Calculated properties

Sb5 cluster adsorbed on monolayer WSe<sub>2</sub> (lowest-energy non-flat-lying structure) was studied in r2SCAN+rVV10, where its shortest Sb-Sb distance within the cluster equals 2.81 Å, its shortest distance to a surface Se atom equals 3.58 Å, its net Bader charge on the cluster equals 0.11 e, its net Hirshfeld spin moment on the cluster equals 0.9 μB and its adhesion energy against the free cluster frozen in this shape (positive if bound) equals 0.76 eV.